Calculated properties

NiSb(PO<sub>4</sub>)<sub>2</sub> in No. 11 / r²SCAN+U / splitting between the top valence band and the next same-spin band: 0.19 eV
KAg2FeV2O8 in P-3 / r²SCAN+U / splitting between the top valence band and the next same-spin band: 0.01 eV
Na3NpS4 in P2/c / r²SCAN / splitting between the top valence band and the next same-spin band: 0.13 eV
Li<sub>4</sub>MnW<sub>3</sub>O<sub>12</sub> in No. 3 / r²SCAN+U / splitting between the top valence band and the next same-spin band: 0.44 eV
BaMgCoF<sub>6</sub> in No. 15 / r²SCAN+U / splitting between the top valence band and the next same-spin band: 0.00 eV / energy separation between the spin-up and spin-down valence-band maxima: 0.87 eV
Cs<sub>2</sub>FeCuH<sub>6</sub> in No. 164 / r²SCAN / splitting between the top valence band and the next same-spin band: 0.26 eV
BaMnBr<sub>5</sub> in No. 15 / r²SCAN+U+rVV10 / splitting between the top valence band and the next same-spin band: 0.00 eV
Ca3Mn2O8 in R-3m / r²SCAN+U / splitting between the top valence band and the next same-spin band: 0.01 eV
Al<sub>3</sub>CrS<sub>6</sub> in No. 146 / r²SCAN / splitting between the top valence band and the next same-spin band: 0.00 eV
C<sub>15</sub>H<sub>14</sub>Cl<sub>2</sub>CuN<sub>6</sub>O<sub>2</sub> in No. 2 / r²SCAN+rVV10 / splitting between the top valence band and the next same-spin band: 0.11 eV / energy separation between the spin-up and spin-down valence-band maxima: 0.01 eV
RbLa<sub>9</sub>Ir<sub>4</sub>O<sub>24</sub> in No. 87 / r²SCAN / splitting between the top valence band and the next same-spin band: 0.05 eV
Rb<sub>2</sub>Cu(H<sub>2</sub>P<sub>2</sub>O<sub>7</sub>)<sub>2</sub>·2H<sub>2</sub>O in No. 2 / r²SCAN / splitting between the top valence band and the next same-spin band: 0.75 eV / energy separation between the spin-up and spin-down valence-band maxima: 0.68 eV
Na<sub>5</sub>LiNi<sub>2</sub>(CO<sub>3</sub>)<sub>2</sub>(PO<sub>4</sub>)<sub>2</sub> in No. 6 / r²SCAN+U / splitting between the top valence band and the next same-spin band: 0.02 eV
Ca<sub>2</sub>Ag<sub>2</sub>IrO<sub>6</sub> in No. 12 / r²SCAN / splitting between the top valence band and the next same-spin band: 0.33 eV
Ba<sub>2</sub>MnTaO<sub>6</sub> in No. 62 / r²SCAN+U / splitting between the top valence band and the next same-spin band: 0.52 eV
SrCuF5 in C2/c / r²SCAN / splitting between the top valence band and the next same-spin band: 0.00 eV
RbCu<sub>2</sub>HfCl<sub>8</sub> in No. 2 / r²SCAN+rVV10 / splitting between the top valence band and the next same-spin band: 0.28 eV
CdGaCrO<sub>4</sub> in No. 74 / r²SCAN+U / splitting between the top valence band and the next same-spin band: 0.00 eV
Mn2TeO6 in P42/mnm / r²SCAN+U / splitting between the top valence band and the next same-spin band: 0.20 eV
BeMnSe<sub>2</sub> in No. 122 / r²SCAN / splitting between the top valence band and the next same-spin band: 0.00 eV
sederholmite (nickel(II) selenide) / r²SCAN / splitting between the top valence band and the next same-spin band: 0.00 eV
MnGeTeO<sub>6</sub> in No. 163 / r²SCAN+U / splitting between the top valence band and the next same-spin band: 0.00 eV
Ba2TmRuO6 in Fm-3m / r²SCAN / splitting between the top valence band and the next same-spin band: 0.28 eV
Sr2FeAlO5 in Cmc21 / r²SCAN+U / splitting between the top valence band and the next same-spin band: 0.00 eV
Sc<sub>4</sub>Np<sub>4</sub>O<sub>11</sub> in No. 6 / r²SCAN / splitting between the top valence band and the next same-spin band: 0.37 eV
Mn5(AsO4)3Cl in P63/m / r²SCAN+U / splitting between the top valence band and the next same-spin band: 0.17 eV
CaCoO<sub>3</sub> in No. 2 / r²SCAN+U / splitting between the top valence band and the next same-spin band: 0.04 eV
C<sub>12</sub>H<sub>8</sub>MnN<sub>2</sub>O<sub>4</sub> in No. 15 / r²SCAN+rVV10 / splitting between the top valence band and the next same-spin band: 0.06 eV
calcium manganate in No. 182 / r²SCAN+U / splitting between the top valence band and the next same-spin band: 0.34 eV
Rb<sub>5</sub>TcO<sub>4</sub>F<sub>2</sub> in No. 38 / r²SCAN / splitting between the top valence band and the next same-spin band: 0.09 eV
Ba<sub>2</sub>FeS<sub>3</sub> in No. 62 / r²SCAN+rVV10 / splitting between the top valence band and the next same-spin band: 0.00 eV
Cs<sub>2</sub>Cu(CO<sub>3</sub>)<sub>2</sub> in No. 43 / r²SCAN / splitting between the top valence band and the next same-spin band: 0.27 eV